Calculated properties

When a Zn atom (bonded to 4 O; 3.00 Å from the defect) at interstitial H (charge -1; as H on metal; nearest metals Zn at 1.6 Å, Ga at 2.6 Å, Zn at 2.6 Å, Zn at 3.0 Å and Ga at 3.1 Å) in amorphous Ga-Zn oxide (Ga:Zn = 1:1) is calculated with r²SCAN (remark: such values missed their lab check; a learned potential made the glass; usually not the lowest form at this charge; the sign means little, as η is near 1), the C_Q(⁶⁷Zn) is 15.3 MHz and the electric field gradient asymmetry parameter is 0.91.
When a normal Si-O bond near the amorphous SiO<sub>2</sub>/amorphous InGaZnO<sub>4</sub> interface (model 2) (2.1 Å into the amorphous SiO2 from interface 1, total charge 0, reaction: Si-O + H2 → Si-H + H-O) is calculated with r²SCAN+rVV10 (remark: one path at one site in one model; may include a change elsewhere in the stack; the reactants have a lower arrangement; not checked against measurements), the E<sub>a</sub>,fwd is 2.51 eV and the energy of reaction (final minus initial state) is 1.53 eV.
We ran r²SCAN+rVV10 on wurtzite Al0.75Sc0.25N with Mg on 2.08% of the cation sites and Zr on 2.08% of the cation sites (stress-free, one quasi-random Al34Sc12ZrMgN48 cell) (remark: this method missed its lab check) and found that its ε<sub>∞</sub> perpendicular to c is 4.87 and its ε<sub>∞</sub>,∥ is 5.09.
We ran rev-vdW-DF2 on C5H5* → cyclo[CCHCHCHCH]* + H* on N/Ti-terminated TiN(100) (remark: not checked against measurements) and found that its reaction energy at infinite separation of the adsorbed species is 1.65 eV.
When the reaction VOF(g) + e⁻ → VO⁺(g) + F⁻(g) + e⁻ is calculated with r²SCAN-D4//ωB97X-D3(BJ) (remark: not checked against measurements), the thermodynamic threshold (T = 0 K) is 9.86 eV.
When tin replacing molybdenum at the pure screw (1/2)⟨111⟩ dislocation in cubic Mo (Im-3m, no. 229) (b = 1/2⟨111⟩, ξ ∥ ⟨111⟩, defect repeated periodically every 8.1 Å along the line) is calculated with r²SCAN on PBEsol geometries (remark: this method missed its lab check in other metals), the dislocation binding energy E<sub>b</sub> (E<sub>b</sub> > 0 means attraction) is 0.59 eV.
We ran BEEF-vdW on rev-vdW-DF2 geometries on an ordered monolayer of the carboxylic acid C9H18O2 (R-COOH → RCOO* + H*, R = octyl, H* on a surface anion) on bare monoclinic HfO2(-111) (remark: not checked against measurements; a small difference, which magnifies errors) and found that its ΔE<sub>rxn</sub> per additional molecule for a coverage change from 2.29 to 4.58 nm⁻² (exothermic if negative) is -1.6 eV.
When the elementary step Rh(CH<sub>2</sub>CHCHCH<sub>2</sub>)* + O* → Rh(CH<sub>2</sub>CHCHCH)* + OH* on Rh(111) is calculated with rev-vdW-DF2, the TS C···H distance (bond cleavage) is 1.39 angstrom, the d<sub>TS</sub>(H-O), forming bond is 1.24 angstrom, the magnitude of the imaginary frequency at the transition state in the rigid-slab approximation is 1477 cm-1, the Bader charge on the adsorbate in the transition state (net) is -0.46 e and the change in forward activation energy on including zero-point energy is -0.15 eV.